DFT results

ordered AsSe<sub>1.5</sub>S<sub>0.5</sub> [Cm, monoclinic], on the lattice of Sb2Se3S by HSE06+D3 (remark: doubtful: the result may have an error that comes from the set-up or the analysis) -> average first-shell bond length around the As site 2.586 angstrom
ScAs<sub>3</sub>Se<sub>4</sub>Te<sub>2</sub> [Cm, monoclinic] by rev-vdW-DF2 -> average first-shell bond length around the As site 2.780 angstrom
C<sub>4</sub>H<sub>3</sub>As<sub>3</sub> [Pc, monoclinic] by HSE06+D3 -> average first-shell bond length around the As site 1.735 angstrom
As<sub>3</sub>SbSTe<sub>5</sub> [R3m, rhombohedral] by r2SCAN+D3(BJ) (remark: doubtful: the result may have an error that comes from the set-up or the analysis) -> average first-shell bond length around the As site 2.851 angstrom
La3B2C2As2 [C2/m] by r2SCAN -> average first-shell bond length around the As site 1.906 angstrom
Mn<sub>4</sub>CaBaAs<sub>4</sub> [Pm, monoclinic] by PBEsol (remark: not the ground state) -> average first-shell bond length around the As site 2.474 angstrom